G0W0@ωB97X-D3(BJ)//ωB97X-D3(BJ) predicts that gaseous PtOBr2 (name: dibromooxoplatinum) (remark: not checked against measurements; a ground state's spin is unsure) has a binding energy of occupied level 25 (counted from the highest, with levels of like energy grouped) of 29.5 eV and a binding energy of occupied level 26 (counted from the highest, with levels of like energy grouped) of 31.7 eV.